We ran hybrid DFT (HSE06) on O interstitial near the Si(001) interface with HfO2 (3.5 Å into the Si from interface 1, the upper (001) face of Si against HfO2, bonded to 2 Si at charge 0) (remark: one site in one model) and found that its net spin moment (charge state 0) is 0.00 μB, its length of the O atom's shortest bond, to Si (charge state 0) is 1.621 Å and its intrinsic atomic orbital (IAO) charge of the O atom (charge state 0) is -0.92 e.